First-principles data

compound & space group & case & functional & remark & result \\
\hline
bixbyite indium(III) oxide & - & In-site Mn (MnIn), at the 24d position, 6 × O at ⟨d⟩ = 2.19 Å & DD-RSH-CAM & - & shortest Mn–O separation, defect charge +4 1.88 Å; magnitude of the Mn displacement from its lattice site for defect charge +4 0.10 Å; shortest Mn–O separation, defect charge +2 1.90 Å; magnitude of the Mn displacement from its lattice site for defect charge +2 0.12 Å; shortest Mn–O separation, defect charge +1 1.94 Å; magnitude of the Mn displacement from its lattice site for defect charge +1 0.04 Å \\
ferroelectric orthorhombic hafnia & - & Hf-site Mn (MnHf) & DFT-HSE06 & this charge state isn't settled & shortest Mn–O separation, defect charge +3 1.86 Å; magnitude of the Mn displacement from its lattice site for defect charge +3 0.37 Å; shortest Mn–O separation, defect charge +1 1.87 Å; magnitude of the Mn displacement from its lattice site for defect charge +1 0.39 Å; shortest Mn–O separation, defect charge 0 1.86 Å; magnitude of the Mn displacement from its lattice site for defect charge 0 0.31 Å \\
zirconium dioxide (ZrO$_2$) & Pca2$_1$ & Zr-site Mn (MnZr) & DFT-HSE06 & this charge state isn't settled & shortest Mn–O separation, defect charge +3 1.86 Å; magnitude of the Mn displacement from its lattice site for defect charge +3 0.39 Å; shortest Mn–O separation, defect charge +1 1.88 Å; magnitude of the Mn displacement from its lattice site for defect charge +1 0.40 Å; shortest Mn–O separation, defect charge 0 1.86 Å; magnitude of the Mn displacement from its lattice site for defect charge 0 0.32 Å \\
alpha-aluminum oxide & - & Mn interstitial (Mn$_\text{i}$) & DFT-r2SCAN & - & shortest Mn–O separation, defect charge +4 1.86 Å; shortest Mn–O separation, defect charge +3 1.91 Å; shortest Mn–O separation, defect charge +2 1.96 Å; shortest Mn–O separation, defect charge +1 2.03 Å \\